DFT results

We ran r2SCAN+D4 on BSBr (Cc) and found that its magnetic moment is 0.00 Bohr magnetons per atom.